Simulation summary

formula; space group; case; theory; result; experiment
molybdenum disulphide (MoS₂); R3̄m, #166; on the lattice of NbS2; r2SCAN+D3(BJ); "average DOS within approximately ±0.2 eV of the Fermi level 0.428 states/eV per atom; average Fermi velocity 3.206 10⁵ m/s; isotropic shear modulus μ (Hill approximation) 27.11 GPa; VRH-averaged elastic modulus E 62.13 GPa; C11 132.4 GPa; C12 0.86 GPa"; unstrained MoS2 (phase not stated): Young's modulus 270 GPa (ultrathin 2D layer)
Re₄Fe₂CoNi₃; P4mm, #99; -; HISS; "average DOS within approximately ±0.2 eV of the Fermi level 0.325 states/eV per atom; spin polarization near the Fermi level 4.98 %; maximum atom-resolved spin moment 3.064 μ_B"; -